Within optB88-vdW//rev-vdW-DF2, Rh(acac)(CO)2 adsorbed on Rh(211) precovered with 7.9 NH per nm² (1.78 nm² cell, acac: acetylacetonate) (remark: the same calculation in rev-vdW-DF2 missed its lab check on clean surfaces) is found to have an adsorbate binding energy (negative = attractive) of -2.06 eV.
Within optB88-vdW//rev-vdW-DF2, CH3CH2I adsorbed on Ir(111) precovered with 7.8 Cl per nm² (1.03 nm² cell) (remark: the same calculation in rev-vdW-DF2 missed its lab check on clean surfaces; the search may have missed a lower arrangement of the layer) is found to have an adsorbate binding energy (negative = attractive) of -0.54 eV and a change in adsorbate binding energy from the clean surface (positive = weakened, negative = strengthened) of 0.59 eV.
ClF<sub>3</sub> on H-terminated Si(110), all top-layer Si dangling bonds capped by H (molecularly adsorbed at 0.80 per nm²) was studied in rev-vdW-DF2//r2SCAN+rVV10 (remark: not checked against measurements; at best metastable, as a reacted form is lower in r2SCAN+rVV10), where its electronic adsorption energy ΔE<sub>ads</sub>, exothermic negative equals -0.41 eV.
Within optB88-vdW//rev-vdW-DF2, Ru(acetylacetonato)3 on (0001)-oriented Ru with predeposited Zn at an areal density of 15.7 atoms/nm² (1.59 nm² cell, acac: acetylacetonate) (remark: the same calculation in rev-vdW-DF2 missed its lab check on clean surfaces) is found to have an adsorbate binding energy (negative = attractive) of -0.76 eV.
Within ωB97M-V//r2SCAN+rVV10, WF<sub>6</sub> on the clean C(100) (2×1) surface, dimers symmetric (molecularly adsorbed at 0.99 per nm²) (remark: the same calculation in r2SCAN+rVV10 missed its lab check; at best metastable, as a reacted form is lower in r2SCAN+rVV10) is found to have an electronic adsorption energy ΔE<sub>ads</sub>, exothermic negative of -0.42 eV.
Within rev-vdW-DF2//r2SCAN+rVV10, GaMe3 adsorbed on hydroxylated MgO(111), with 13.1 bridging OH per nm² (molecularly adsorbed at 1.09 per nm²) (remark: not checked against measurements) is found to have an electronic adsorption energy ΔE<sub>ads</sub>, exothermic negative of -0.88 eV.
Mo(CH2CHCH2)Cp(CO)2 adsorbed on Mo(110) precovered with 9.1 CO per nm² (1.75 nm² cell) was studied in optB88-vdW//rev-vdW-DF2 (remark: the same calculation in rev-vdW-DF2 missed its lab check on clean surfaces), where its adsorbate binding energy (negative = attractive) equals -2.76 eV.
Within r2SCAN+rVV10//rev-vdW-DF2, Ni(Me-amd)2 adsorbed on Ni/Si-terminated NiSi(111) precovered with 7.8 Ni per nm² (1.54 nm² cell, Me-amd: N,N'-dimethylacetamidinate) (remark: the same calculation in rev-vdW-DF2 missed its lab check on clean surfaces; the surface itself rearranges) is found to have an adsorbate binding energy (negative = attractive) of -4.92 eV and a change in adsorbate binding energy from the clean surface (positive = weakened, negative = strengthened) of 0.42 eV.
Within optB88-vdW//rev-vdW-DF2, AlCl₃ on θ-CuAl₂(101), Al/Cu termination (remark: the same calculation in rev-vdW-DF2 missed its lab check) is found to have an adsorbate binding energy (negative = attractive) of -1.61 eV and an E<sub>form</sub> (ref. Al(s), HCl(g), H<sub>2</sub>(g)) of -4.90 eV.
N<sub>2</sub>O adsorbed on a bare GaAs(110) slab (molecularly adsorbed at 0.74 per nm²) was studied in HSE06-D3//r2SCAN+rVV10 (remark: the same calculation in r2SCAN+rVV10 missed its lab check; at best metastable, as a reacted form is lower in r2SCAN+rVV10), where its electronic adsorption energy ΔE<sub>ads</sub>, exothermic negative equals -0.33 eV.
GeH4 adsorbed on fluorinated bixbyite Y2O3(111), with 3.1 bridging F per nm² (coverage 0.52 per nm², intact) was studied in rev-vdW-DF2//r2SCAN+rVV10 (remark: not checked against measurements), where its electronic adsorption energy ΔE<sub>ads</sub>, exothermic negative equals -0.40 eV.
H<sub>2</sub> on the unhydroxylated, clean rutile TiO<sub>2</sub>(110) slab (molecularly adsorbed at 0.87 per nm²) was studied in rev-vdW-DF2//r2SCAN+rVV10 (remark: depends on the slab's thickness), where its electronic adsorption energy ΔE<sub>ads</sub>, exothermic negative equals -0.15 eV.
XeF<sub>2</sub> adsorbed on a bare In<sub>0.5</sub>Ga<sub>0.5</sub>As(110) slab (molecularly adsorbed at 0.69 per nm²) was studied in HSE06-D3//r2SCAN+rVV10 (remark: the same calculation in r2SCAN+rVV10 missed its lab check; the alloy is an ordered stand-in; at best metastable, as a reacted form is lower in r2SCAN+rVV10), where its electronic adsorption energy ΔE<sub>ads</sub>, exothermic negative equals -0.61 eV.
Ti(C<sub>6</sub>H<sub>6</sub>)<sub>2</sub> on Si-terminated C54 TiSi<sub>2</sub>(111) with preadsorbed CH<sub>3</sub> (7.7 nm⁻²) (supercell area of 1.82 nm²) was studied in RPBE//rev-vdW-DF2 (remark: the same calculation in rev-vdW-DF2 missed its lab check on clean surfaces; the surface itself rearranges), where its adsorbate binding energy (negative = attractive) equals 0.55 eV.
AlCl3 adsorbed on Al/Sc-terminated Al3Sc(111) precovered with 2.5 (MeCp) per nm² (supercell area of 2.03 nm²) was studied in RPBE//rev-vdW-DF2 (remark: the same calculation in rev-vdW-DF2 missed its lab check on clean surfaces; the surface itself rearranges; the layer rearranges into a higher form than its reference, and a lower one may exist; an adsorbed state may be short-lived; it may split as it lands; may include a further rebuilding of the surface), where its adsorbate binding energy (negative = attractive) equals 0.13 eV.
Within ωB97M-V//r2SCAN+rVV10, Si<sub>2</sub>H<sub>6</sub> on aminated monoclinic HfO<sub>2</sub>(001) bearing 3.8 nm⁻² bridging NH<sub>2</sub> and 3.8 nm⁻² bridging OH (molecularly adsorbed at 0.95 per nm²) (remark: not checked against measurements; the surface is metastable, as it has a lower form) is found to have an electronic adsorption energy ΔE<sub>ads</sub>, exothermic negative of -0.58 eV.